Simulation summary

Calculations on holes in AgIn3P2Te2 (P-4m2) with HSE06 + spin-orbit coupling yield a S at carrier concentration 1e+18 cm⁻³ and T = 300 K of 360 μV K⁻¹, a S at carrier concentration 1e+19 cm⁻³ and T = 300 K of 200 μV K⁻¹, a S at carrier concentration 1e+20 cm⁻³ and T = 300 K of 138 μV K⁻¹ and a S at carrier concentration 1e+21 cm⁻³ and T = 300 K of 78 μV K⁻¹. Calculations on positive charge carriers (holes) in β-NbON with HSE06 + spin-orbit coupling yield a S at carrier concentration 1e+18 cm⁻³ and T = 300 K of 634 μV K⁻¹, a S at carrier concentration 1e+19 cm⁻³ and T = 300 K of 436 μV K⁻¹, a S at carrier concentration 1e+20 cm⁻³ and T = 300 K of 244 μV K⁻¹ and a S at carrier concentration 1e+21 cm⁻³ and T = 300 K of 103 μV K⁻¹. Calculations on positive charge carriers (holes) in orthorhombic LiTiO(PO₄) with HSE06 + spin-orbit coupling yield a S at carrier concentration 1e+18 cm⁻³ and T = 300 K of 687 μV K⁻¹, a S at carrier concentration 1e+19 cm⁻³ and T = 300 K of 489 μV K⁻¹, a S at carrier concentration 1e+20 cm⁻³ and T = 300 K of 293 μV K⁻¹ and a S at carrier concentration 1e+21 cm⁻³ and T = 300 K of 115 μV K⁻¹. Calculations on electrons in hexagonal La2O3 (P-3m1) with HSE06 + spin-orbit coupling yield a S at carrier concentration 1e+18 cm⁻³ and T = 300 K of -597 μV K⁻¹, a S at carrier concentration 1e+19 cm⁻³ and T = 300 K of -401 μV K⁻¹, a S at carrier concentration 1e+20 cm⁻³ and T = 300 K of -223 μV K⁻¹ and a S at carrier concentration 1e+21 cm⁻³ and T = 300 K of -106 μV K⁻¹. Calculations on positive charge carriers (holes) in Ge₂SiO₆ (C2/c) with r2SCAN + spin-orbit coupling yield a S at carrier concentration 1e+18 cm⁻³ and T = 300 K of 764 μV K⁻¹, a S at carrier concentration 1e+19 cm⁻³ and T = 300 K of 565 μV K⁻¹, a S at carrier concentration 1e+20 cm⁻³ and T = 300 K of 367 μV K⁻¹ and a S at carrier concentration 1e+21 cm⁻³ and T = 300 K of 172 μV K⁻¹. With HSE06 + spin-orbit coupling, we obtain for electrons in the conduction band of Sr₂SnO₄ (P4₂/ncm) a S at carrier concentration 1e+18 cm⁻³ and T = 300 K of -372 μV K⁻¹, a S at carrier concentration 1e+19 cm⁻³ and T = 300 K of -184 μV K⁻¹ and a S at carrier concentration 1e+20 cm⁻³ and T = 300 K of -55 μV K⁻¹. Calculations on positive charge carriers (holes) in Ba₂GaSnAs (P2₁/m) with r2SCAN + spin-orbit coupling (remark: The undoped crystal's own electrons and holes change the coefficient by 10 μV/K or more up to 10¹⁹ per cm³ at 300 K, up to 10²⁰ at 600 K and up to 10²⁰ at 900 K, and the second set's often at heavier doping and lower temperature too. Those values hang on the gap, and on giving electrons and holes the same relaxation time. r2SCAN usually makes a gap too narrow. HSE06 gives these bands a gap of 0.22 eV) yield a S at carrier concentration 1e+18 cm⁻³ and T = 300 K of 36 μV K⁻¹, a S at carrier concentration 1e+19 cm⁻³ and T = 300 K of 97 μV K⁻¹, a S at carrier concentration 1e+20 cm⁻³ and T = 300 K of 63 μV K⁻¹ and a S at carrier concentration 1e+21 cm⁻³ and T = 300 K of 9 μV K⁻¹. With HSE06 + spin-orbit coupling, we obtain for electrons in the conduction band of 3R-CuRhO₂ a S at carrier concentration 1e+18 cm⁻³ and T = 300 K of -586 μV K⁻¹, a S at carrier concentration 1e+19 cm⁻³ and T = 300 K of -389 μV K⁻¹, a S at carrier concentration 1e+20 cm⁻³ and T = 300 K of -200 μV K⁻¹ and a S at carrier concentration 1e+21 cm⁻³ and T = 300 K of -62 μV K⁻¹.